Within r²SCAN+rVV10, AlCl3 adsorbed on hydroxylated wurtzite ZnO(0001), with 5.6 bridging OH per nm² (coverage 0.92 per nm², intact) (remark: partly dissociated, with a bond stretched by over 18%; the slab has an unscreened polarization field; at best metastable, as a reacted form is lower in r2SCAN+rVV10; a bond of the surface opens) is found to have a distortion energy of the surface on adsorption of 2.13 eV, a ΔE_def of the adsorbate of 2.44 eV, an interaction term of the adsorption energy, with adsorbate and surface in their deformed geometries of -8.52 eV, a non-local dispersion part of the adsorption energy of -0.36 eV, a change in zero-point vibrational energy on adsorption of 0.04 eV and a maximum harmonic frequency of the adsorbate of 673 cm-1.

Within r²SCAN+rVV10, O3 adsorbed on bare Pt(111) (coverage 0.94 per nm², intact) (remark: at best metastable, as a reacted form is lower in r2SCAN+rVV10) is found to have a distortion energy of the surface on adsorption of 0.11 eV, a ΔE_def of the adsorbate of 0.79 eV, an interaction term of the adsorption energy, with adsorbate and surface in their deformed geometries of -3.11 eV, a non-local dispersion part of the adsorption energy of -0.27 eV, a change in zero-point vibrational energy on adsorption of 0.03 eV and a maximum harmonic frequency of the adsorbate of 850 cm-1.

Within r²SCAN+rVV10, octafluorocyclobutane adsorbed on amorphous HfO2 with 6.7 OH per nm² (intact molecule, surface coverage 0.84 nm^-2) (remark: one small patch, and a learned potential made the glass) is found to have a distortion energy of the surface on adsorption of 0.01 eV, a ΔE_def of the adsorbate of 0.01 eV, an interaction term of the adsorption energy, with adsorbate and surface in their deformed geometries of -0.69 eV and a non-local dispersion part of the adsorption energy of -0.47 eV.

Within r²SCAN+rVV10, tricarbonyl(2,3-dimethylbutadiene)ruthenium adsorbed on amorphous Al2O3 with 7.2 OH per nm² (intact molecule, surface coverage 0.90 nm^-2) (remark: one small patch, and a learned potential made the glass; the surface is metastable, as it has a lower form) is found to have a distortion energy of the surface on adsorption of 0.10 eV, a ΔE_def of the adsorbate of 0.06 eV, an interaction term of the adsorption energy, with adsorbate and surface in their deformed geometries of -1.11 eV and a non-local dispersion part of the adsorption energy of -0.53 eV.